At the HSE level, K3LaTb2S6 (space group C2/m, #12) shows a maximum local spin moment of 5.900 μB.
At the AM05 level, Pd3PtAg2Ga2 (space group I4mm) shows a calculated bandgap energy of 0.0 eV.
According to r²SCAN, SrCuAl3 (space group Fmm2) has a cell length a of 6.032 angstrom, a lattice constant b of 6.028 angstrom, a lattice constant c of 11.13 angstrom, a mass density of 3.809 g/cm^3, a mean nearest-neighbour distance of 2.670 angstrom and an average distance from Cu to its 5 nearest neighbors of 2.527 angstrom.
At the AM05 level, HgGa4As4S (space group R3m, #160) (remark: doubtful: it includes the strain energy of another functional's geometry) shows an enthalpy of formation of -0.3 eV atom⁻¹.
At the r²SCAN level, Be4MgSe4Te (space group Imm2, #44) shows a harmonic mean of the directional hole effective masses of 0.487 m₀.
According to HSE, Zr3Cu2NiGa3 (space group P-62m, #189) has an enthalpy of formation of -0.6 eV atom⁻¹.
At the QSGW level, Na3As-type trisodium antimonide shows a calculated bandgap energy of 1.7 eV. As measured, it has a band gap of 1.1 eV (hexagonal, Na3As type, n-type).
According to r²SCAN, InGaAl2P4 (space group Amm2, #38) (-0.5% biaxial strain parallel to (001)) has a cell length a of 3.921 angstrom, a lattice constant b of 7.857 angstrom, a lattice constant c of 11.19 angstrom, a mass density of 3.493 g/cm^3, a mean nearest-neighbour distance of 2.380 angstrom and a shortest Al–neighbor distance in the first coordination shell of 2.339 angstrom.